Computed values

| Crystal | Symmetry | System | Method | Remark | Result |
|---|---|---|---|---|---|
| HCHO* → HCO* + H* on Ru(0001) with 3.1 nm⁻² of preadsorbed N,N'-dimethylacetamidinate | - | 1.59 nm² cell, Me-amd: N,N'-dimethylacetamidinate | harmonic transition-state theory on RPBE//rev-vdW-DF2 | - | log10 of the forward rate constant in s⁻¹ (200 °C) 12.3; log10 of the forward rate constant in s⁻¹ (300 °C) 12.4; log10 of the forward rate constant in s⁻¹ (400 °C) 12.5 |
| monoclinic HfO₂ | P2₁/c | Hf-site Ca next to O-site S (Ca(Hf)–S(O)), charge +1, spin 1/2, on the O site with 3 Hf at a mean 2.08 Å, about C1 symmetry, nucleus: O with 4 Hf at 2.12 to 2.28 Å, 2.82 Å from the atom with the most spin | PBEsol on HSE06 geometries | this charge is never the stable one | isotropic ¹⁷O hyperfine coupling a -4.08 MHz; axial ¹⁷O hyperfine coupling b (A∥ = a + 2b) -2.20 MHz; quadrupole coupling eQVzz/h of ¹⁷O -0.84 MHz; net spin on the atom (in its Voronoi cell) 0.015 electrons |
| an SnS-type monolayer of GeS | - | at +4% strain along the armchair axis with the other axis held, in a form that is relaxed from a start with the two planes slid opposite ways, and the metals close together between the chalcogens, on the polar form's lattice | GGA-PBEsol | not checked against measurements | energy relative to the polar form 2.68 meV per 4-atom cell |
| amorphous In-Ga-Zn oxide (In:Ga:Zn = 3:1:1) | - | O atom (neighbours Ga at 1.85 Å (which has 5 O), Ga at 1.95 Å (6 O), In at 2.16 Å (5 O)), defect-free, quenched sample 8, 1 eV broadening, energy scale calibrated to ZnO's measured peak | LAK with a full core hole on r²SCAN geometries | such values missed their lab check; a learned potential made the glass | onset of the O K-edge absorption (where the cross-section reaches 0.25 Mb) 532.01 eV; centroid of the O K-edge absorption (over 528 to 548 eV) 538.64 eV; peak energy of the O K-edge absorption (1st of 4 peaks) 534.2 eV; peak energy of the O K-edge absorption (2nd of 4 peaks) 536.5 eV; peak energy of the O K-edge absorption (3rd of 4 peaks) 539.7 eV; peak energy of the O K-edge absorption (4th of 4 peaks) 541.7 eV |
| (101) surface of α-cristobalite SiO₂ with a single-silanol density of 4.9 nm⁻² | - | Sc atom (in C10H10O3Sc; bonded to 6 C, and to 2 O of the surface) of the adsorbed product of the step O-Sc(C5H5)2* + O3 → O-Sc(C5H5)(C5H5O3)* (earlier: ScCp3 binds at O-H and loses Cp as CpH), areal coverage of 0.61 per square nanometer | HSE06 ΔSCF on r²SCAN+rVV10 geometries | not checked against measurements; the product may have lower forms; less sure for a transition metal in a compound | core-level Sc 2p3/2 binding-energy shift (relative to Sc bonded to 15 C in gaseous ScCp3) 0.11 eV |
| clean Cu₂O(111) | - | Ga atom (in C4H10Ga; bonded to 2 C, and to 2 O of the surface) of reacted GaEt3 (split into C4H10Ga (on O) and C2H5CuO (with CuO from the slab, with no bond to the surface)), areal coverage of 0.81 per square nanometer | r²SCAN on r²SCAN+rVV10 geometries | another termination may be more stable; the surface is metastable, as it has a lower form; includes a rearrangement of the slab; other products may be lower | Bader charge of Ga (ground state) 1.44 e; Bader charge of Ga (with the core hole, counting its charge) 1.73 e; adsorbate's gain of Bader electrons with the core hole (which overstates the charge transfer) 0.25 |
| Al₂SbAs | P-4m2 | Sb-site I (I(Sb)), alloy with ordered site occupancies | HSE06 | a further charge may be stable | highest stable charge 2 e; lowest stable charge 0.00 e |
| gaseous GeF2(OH) | - | name: difluoro(hydroxo)germanium | binary-encounter-Bethe (BEB) theory on G0W0 levels//ωB97X-D3(BJ) | not checked against measurements | electron-impact ionization rate coefficient (Maxwellian electrons, kT = 2 eV) 5.5e-17 m³/s; electron-impact ionization rate coefficient (Maxwellian electrons, kT = 3 eV) 6.2e-16 m³/s; electron-impact ionization rate coefficient (Maxwellian electrons, kT = 5 eV) 5.4e-15 m³/s; electron-impact ionization rate coefficient (Maxwellian electrons, kT = 10 eV) 3.6e-14 m³/s |
| ZrSiO₄ | I4₁/amd | vacant O site next to interstitial H (Va(O)–Hᵢ), charge -1, atom: Si with 3 O at 1.68 to 1.70 Å, 1.4 Å from the defect | r²SCAN | the vacancy's electrons may be shared out unevenly | Bader charge of Si (ground state) 1.98 e; change in the Bader charge of Si (from the perfect crystal) -1.21 e |
| bare (001)-oriented monoclinic ZrO₂ surface | - | ordered monolayer of the sulfonic acid C10H5F17O3S (R-SO3H → RSO3* + H*, R = 1H,1H,2H,2H-perfluorodecyl, H* on a surface anion), 2.48 × 10¹⁴ molecules/cm², 2 per cell | r²SCAN+rVV10 on rev-vdW-DF2 geometries | not checked against measurements; the surface may rebuild to a lower form; includes a rearrangement of the surface | reaction energy per molecule (from the uncoated surface and the gas, negative if favourable) -3.94 eV |
| amorphous ternary oxide containing indium and gallium in a mole ratio of 1 to 2 | - | O atom (bonded to 1 In and 2 Ga; to 2 Ga without the defect; 3.00 Å from the defect) at an O vacancy holding two H (charge +2; as one H on metal and a hydroxyl; the missing O was bonded to 2 In and 1 Ga; nearest metals Ga at 1.9 Å, In at 2.7 Å, Ga at 3.0 Å, Ga at 3.2 Å and In at 3.4 Å) | HSE06 on r²SCAN geometries | such values missed their lab check; a learned potential made the glass | quadrupole coupling C_Q of ¹⁷O 4.45 MHz |
| InN(10-10) surface without adsorbates | - | reaction C3H8(g) → CH(CH3)2* + H* (dissociative adsorption; CH(CH3)2 goes to the In atom and H to the N atom) at two bonded surface atoms (bare In and bare N), 1.61 nm² surface cell | r²SCAN+rVV10 | not checked against measurements | adsorption energy before reaction (negative if bound) -0.54 eV; reaction energy (from the separated reactants to the product) -1.70 eV |
| clean (2 × 1) Si(001) surface | - | band of the umbrella of SnH3 bonded to Ge (one mode per cell) at the reacting site after the step SnH4(g) → SnH3* + H* (at neighbouring atoms of two dimers in one row (bare Ge and bare Ge)), cell area 2.4 nm² | rev-vdW-DF2 | the product may have lower forms | harmonic wavenumber 612 cm-1 |
| amorphous ternary oxide containing gallium and zinc in a mole ratio of 2 to 1 | - | O atom (bonded to 2 Ga and 1 Zn; 3.11 Å from the defect) at interstitial H (charge +1; as a hydroxyl; nearest metals Zn at 2.3 Å, Ga at 2.4 Å, Zn at 2.8 Å, Ga at 3.0 Å and Ga at 3.1 Å) | r²SCAN | such values missed their lab check; a learned potential made the glass | quadrupole coupling C_Q of ¹⁷O 5.31 MHz; field-gradient asymmetry η 0.52 |
| alpha-quartz GeO₂ | - | Ge-site Hf next to a vacant O site (Hf(Ge)–Va(O)), charge +2, atom: O with 3 Ge at 1.87 to 1.93 Å, 1.9 Å from the defect | r²SCAN | - | Bader charge of O (ground state) -1.28 e; change in the Bader charge of O (from the perfect crystal) -0.02 e |
| reaction Ir(MeCp)(cod)* + O* → Ir(MeCp)* + cyclo[CH(O)CH2CH2CHCHCH2CH2CH]* on Ir(100) | - | cod: 1,5-cyclooctadiene | optB88-vdW//rev-vdW-DF2 | the same calculation in rev-vdW-DF2 missed its lab check; the path may rise further; only an estimate, as no saddle converged; further bonds break past the saddle | activation barrier from the separately adsorbed reactants 2.12 eV |
| amorphous ternary oxide containing indium and gallium in a mole ratio of 1 to 5 | - | O atom (bonded to 2 In and 2 Ga; to 3 In and 1 Ga without the defect; 2.51 Å from the defect) at interstitial H (charge -1; as a hydroxyl; nearest metals Ga at 2.4 Å, Ga at 2.7 Å, In at 2.7 Å, Ga at 2.8 Å and In at 3.2 Å) | HSE06 on r²SCAN geometries | such values missed their lab check; a learned potential made the glass; it may ionize in a larger cell; metals trap two of the electrons, and in HSE06 such forms are almost never as stable as charge +1; the sign means little, as η is near 1 | quadrupole coupling C_Q of ¹⁷O 1.42 MHz |
| Pt(CH₃)₂(cod)/O₃ thermal ALD process for Pt on Pt(111) | - | doses: 10 Pa for 2 s then 100 Pa for 10 s, with 5 s purges, cod: 1,5-cyclooctadiene | a mean-field microkinetic model on rev-vdW-DF2 (worse than guessing on published processes) | this model missed its lab check; depends on steps whose barriers are unknown; the precursor already loosens a ligand as it lands; the model has no sink for the precursor's carbon, so any that stays limits growth; no sign that the precursor is stable; saturation is unsure, as dense layers rebuild the surface; the precursor may go on decomposing, so the real window may end far lower; the film may be impure | highest temperature of the ALD window (scanned from 50 to 400 °C) 400 °C |
| In-Ga-Zn oxide (amorphous, 10:1:1 metal atomic ratio) | - | In atom (bonded to 5 O; 3.27 Å from the defect) at interstitial H (charge +1; as a hydroxyl; nearest metals In at 2.7 Å, In at 2.7 Å, In at 2.9 Å, Zn at 3.1 Å and In at 3.1 Å) | r²SCAN | not checked against measurements; a learned potential made the glass; without the cell's charged background, about 0.2 eV higher per unit of positive charge; with the core hole its sign may differ | initial-state In 1s binding-energy shift (relative to its element's mean in the defect-free film) 0.51 eV; initial-state In 1s binding-energy shift (relative to the same atom without the defect) -0.05 eV |
| all-amorphous ZrO₂-on-Al₂O₃ stack | - | O atom (bonded to 3 Zr at 2.12 to 2.21 Å; 1.9 Å from the defect's centre; 3.3 Å into the amorphous ZrO2 from the interface) at an O vacancy (charge 0; 4.2 Å into the amorphous ZrO2 from the interface) in a stack | r²SCAN ΔSCF on HSE06 geometries | atoms' shifts narrowly missed their lab check; one small model of the interface; includes a wider rearrangement of the stack | core-level O 1s binding-energy shift (relative to the mean line inside the amorphous ZrO2 without the defect) -0.62 eV |
| amorphous ternary oxide containing indium and zinc in a mole ratio of 1 to 2 | - | 12 O atoms (those within 4 Å of the defect) at an O vacancy holding one H (charge +1; as H on metal; the missing O was bonded to 2 In and 1 Zn; nearest metals Zn at 1.8 Å, In at 2.0 Å, In at 2.3 Å, In at 3.2 Å and Zn at 3.5 Å) | r²SCAN | not checked against measurements; a learned potential made the glass; without the cell's charged background, about 0.2 eV higher per unit of positive charge | mean initial-state O 1s binding-energy shift (relative to the same atoms without the defect) 0.15 eV |
| diamond (C) | - | substitutional Al dopant next to interstitial C (Al(C)–Cᵢ), charge -2, spin 1/2, about Cs symmetry, nucleus: Al with 5 C at 1.80 to 2.04 Å, part of the defect, 2.4 Å from the atom with the most spin | DD-PBE0 on HSE06 geometries | the isotropic part lacks core polarization | isotropic ²⁷Al hyperfine coupling a 3.22 MHz; axial ²⁷Al hyperfine coupling b (A∥ = a + 2b) 0.95 MHz |
| Al(EtCp) adsorbed on Al-terminated Ni2Al3(10-11) | - | - | detailed balance with unit sticking on r²SCAN+rVV10//rev-vdW-DF2 | the same calculation in rev-vdW-DF2 missed its lab check on binding energies | log10 of the desorption rate constant in s⁻¹ (200 °C) -4.6; log10 of the desorption rate constant in s⁻¹ (300 °C) -0.8; log10 of the desorption rate constant in s⁻¹ (400 °C) 1.8 |
| α-AlF₃ (11-20) | - | reaction Al* + F* + Zn(C2H5)2(g) → Al(C2H5)* + ZnF(C2H5)(g) at a top Al atom (originally bonded to 5 F), 1.39 nm² surface cell | rev-vdW-DF2//r²SCAN+rVV10 | not checked against measurements | reaction energy of the ligand's uptake 0.50 eV |